## monoclinic ZrO2 [P21/c], +2.25% biaxial strain in the (001) plane
LDA results
E_strained − E_unstrained: 14.94 meV/atom
average in-plane stress (tensile positive): 9.141 GPa

## L12 TiPt3 [Pm-3m], +2.4% biaxial strain in the (001) plane
MACE-MPA-0 (machine-learned potential) results
E_strained − E_unstrained: 17.83 meV/atom
average in-plane stress (tensile positive): 7.301 GPa

## hafnium titanium nickel silicide (Hf₂TiNiSi₈) [Pm], (001)-plane biaxial strain: +3%
PET-OMat-S (machine-learned potential) results
E_strained − E_unstrained: 12.60 meV/atom
average in-plane stress (tensile positive): 4.190 GPa

## strontium hafnium ruthenium oxide (Sr₂HfRuO₆) [C2/m], +2% biaxial strain parallel to (001), zero out-of-plane strain
MACE-MPA-0 (machine-learned potential) results
E_strained − E_unstrained: 11.13 meV/atom
average in-plane stress (tensile positive): 6.511 GPa

## tungsten gallium sulfide (W₄GaS₈) [F4̄3m], +1.5% biaxial strain parallel to (001), zero out-of-plane strain
PBE results
E_strained − E_unstrained: 5.253 meV/atom
average in-plane stress (tensile positive): 3.111 GPa

## Nd2O3 [P-3m1], +1.5% biaxial strain in the (0001) plane
rigid-ion Morse (force field) results
E_strained − E_unstrained: 3.610 meV/atom
average in-plane stress (tensile positive): 2.371 GPa

## S₅Te₃W₄, free-standing 2D crystal, strained -0.75% along both in-plane axes
PET-OMat-S (machine-learned potential) results
E_strained − E_unstrained: 1.380 meV/atom
mean normal membrane stress (tension positive): -0.901 N/m

## InGa2AlSb4 [Pmm2], -1.5% uniaxial strain along [100], other dimensions held
r²SCAN results
E_strained − E_unstrained: 2.104 meV/atom
applied uniaxial stress (σ > 0 for tension): -1.503 GPa

## In2NAs [P3m1], +1% biaxial strain in the (0001) plane, other dimensions held
MACE-MPA-0 (machine-learned potential) results
E_strained − E_unstrained: 2.168 meV/atom
average in-plane stress (tensile positive): 1.559 GPa

## Ba2ZrSnO6 [P4/mmm], +2.4% biaxial strain in the (110) plane, other dimensions held
SevenNet-0 (machine-learned potential) results
E_strained − E_unstrained: 17.57 meV/atom
average in-plane stress (tensile positive): 7.332 GPa

## intermetallic MnPtGa [P6₃/mmc], -0.5% uniaxial strain parallel to [11̄00]
PET-OMat-S (machine-learned potential) results
E_strained − E_unstrained: 0.168 meV/atom
applied uniaxial stress (σ > 0 for tension): -0.692 GPa

## barium strontium hafnium oxide (BaSrHf₂O₆) [P4/mmm], (100)-plane biaxial strain: -1%
PET-OMat-S (machine-learned potential) results
E_strained − E_unstrained: 3.343 meV/atom
average in-plane stress (tensile positive): -3.789 GPa

## Ge₂HfO₈Zr [P422], (001)-plane biaxial strain: +1.2%
PET-OMAD-S (machine-learned potential) results
E_strained − E_unstrained: 3.771 meV/atom
average in-plane stress (tensile positive): 4.931 GPa

## GeSi₅ [C2/m], -1.5% strain along the [001] axis, no transverse cell relaxation
PBE results
E_strained − E_unstrained: 3.005 meV/atom
applied uniaxial stress (σ > 0 for tension): -3.106 GPa

## SbI₃ (antimony triiodide) [P6₃], -3.6% uniaxial strain parallel to [112̄0]
LDA results
remark: doubtful
E_strained − E_unstrained: 4.608 meV/atom
applied uniaxial stress (σ > 0 for tension): -1.077 GPa

## lithium gold tantalum chloride (LiAuTaCl₆) [R3], -2% uniaxial strain parallel to [11̄00]
rev-vdW-DF2 results
E_strained − E_unstrained: 0.783 meV/atom
applied uniaxial stress (σ > 0 for tension): -0.532 GPa

## B5AlN6 [R3], +1% uniaxial strain along [0001]
PET-MAD-S 1.6 (machine-learned potential) results
E_strained − E_unstrained: 1.360 meV/atom
applied uniaxial stress (σ > 0 for tension): 6.600 GPa

## C₃NTa₂W₂ [Fmm2], (001)-plane biaxial strain: -4.5%
PET-MAD-S 1.6 (machine-learned potential) results
E_strained − E_unstrained: 95.09 meV/atom
average in-plane stress (tensile positive): -34.76 GPa

## Ru3Rh2Al5 [P4/mmm], +2% biaxial strain in the (100) plane, other dimensions held
SevenNet-0 (machine-learned potential) results
E_strained − E_unstrained: 13.09 meV/atom
average in-plane stress (tensile positive): 7.264 GPa

## In2Ga2AlAs5 [R3m], -0.5% uniaxial strain along [11-20]
PBEsol results
E_strained − E_unstrained: 0.177 meV/atom
applied uniaxial stress (σ > 0 for tension): -0.432 GPa

## eta-Hf₃N₂, -1% uniaxial strain parallel to [0001]
MACE-MPA-0 (machine-learned potential) results
E_strained − E_unstrained: 1.261 meV/atom
applied uniaxial stress (σ > 0 for tension): -2.954 GPa

## wurtzite MgO [P63mc], +3.38% shear strain between [1-100] and [11-20]
PET-OMAD-S (machine-learned potential) results
E_strained − E_unstrained: 1.832 meV/atom
shear stress τ: 1.477 GPa

## strontium titanium niobium oxide (Sr₂TiNbO₆) [P4/mmm], (001)-plane biaxial strain: +1.5%
MACE-MPA-0 (machine-learned potential) results
E_strained − E_unstrained: 6.252 meV/atom
average in-plane stress (tensile positive): 4.989 GPa

## manganese oxide (Mn₆O) [P3̄1m], +1% uniaxial strain parallel to [0001]
CHGNet 0.3.0 (machine-learned potential) results
remark: doubtful: it relaxed to a cell whose proportions differ from the given one's by over 8%
E_strained − E_unstrained: 0.763 meV/atom
applied uniaxial stress (σ > 0 for tension): 2.374 GPa

## zinc-blende ZnS [F-43m], -1% uniaxial strain along [111]
Stillinger-Weber (force field) results
E_strained − E_unstrained: 0.416 meV/atom
applied uniaxial stress (σ > 0 for tension): -0.553 GPa

## barium cadmium arsenide (Ba₃Cd₂As₄) [C2/m], (100)-plane biaxial strain: +1%
CHGNet 0.3.0+D3(BJ) (machine-learned potential) results
E_strained − E_unstrained: 0.687 meV/atom
average in-plane stress (tensile positive): 0.361 GPa

## iron arsenide (FeAs₄) [C2/c], (100)-plane biaxial strain: +3%
PBEsol results
E_strained − E_unstrained: 21.32 meV/atom
average in-plane stress (tensile positive): 6.111 GPa

## O₆Pb₂SbV [Amm2], (100)-plane biaxial strain: +0.75%
PBE results
E_strained − E_unstrained: 0.297 meV/atom
average in-plane stress (tensile positive): 0.321 GPa

## δ′-dititanium nitride [I4₁/amd], (100)-plane biaxial strain: -2%
PET-MAD-S 1.6 (machine-learned potential) results
E_strained − E_unstrained: 12.68 meV/atom
average in-plane stress (tensile positive): -8.144 GPa

## intermetallic Al₂Au [I4/mcm], (110)-plane biaxial strain: +2.25%
EAM (force field) results
E_strained − E_unstrained: 2.579 meV/atom
average in-plane stress (tensile positive): 1.031 GPa

## Sr3HfTi2O9 [P-3m1], -3% biaxial strain in the (0001) plane
MACE-MPA-0 (machine-learned potential) results
E_strained − E_unstrained: 25.17 meV/atom
average in-plane stress (tensile positive): -10.77 GPa

## Sb₂Te₃ (antimony telluride), free-standing 2D crystal, strained +0.5% along both in-plane axes
PBE+D3(BJ) results
E_strained − E_unstrained: 0.347 meV/atom
mean normal membrane stress (tension positive): 0.385 N/m